Computed values

Task: estimate the DFT (PBEsol) result for the (11-20) surface of RbMgCrBr6 (P312) (6.6 Å film).
Answer: surface energy σ 0.20 J/m2

Task: estimate the HSE06 hybrid DFT result for a neutral Mg-on-In antisite (8-fold site) in Mg$_{2}$RhIn$_{3}$ (Pmma) (24-atom cell, μ$_{i}$ = μ$_{i}$(pure element)) (remark: doubtful: it includes the strain energy of another functional's geometry).
Answer: formation energy 0.31 eV

Task: estimate the DFT (PBEsol) result for a neutral C vacancy (site 4 of 5) in Ti3TaWC5 (R3m) (40-atom cell, from the pure elements).
Answer: formation energy -0.04 eV

Q: What does PET-MAD-S 1.6 (machine-learned potential) give for the (100) facet of BeCdSe$_{2}$ (Pmn2$_{1}$) (11.7-Å-thick slab)?
A: The surface energy σ is 0.33 J/m2.

Q: What does rev-vdW-DF2 give for a two-dimensional crystal of PbClI (P3m1) (2-layer) (remark: doubtful)?
A: The ionization energy is 6.63 eV.

Q: What does DFT-LDA give for Sr2AgB2S6 (C2/m)?
A: The density of states N(E) averaged over approximately E$_{F}$ ± 0.4 eV is 0.175 states/eV per atom.

Task: estimate the DFT-LDA result for a (010) thin film of IrRhAl$_{4}$ (film thickness ~7 Å, plane indexed on the ordered lattice, Ni replacing the outermost Al atoms).
Answer: magnetic moment per atom 0.12 Bohr magnetons per atom

Q: What does MS1 give for a sheet of GeGaSbSe (P3m1) (1 layer)?
A: The EA is 4.00 eV.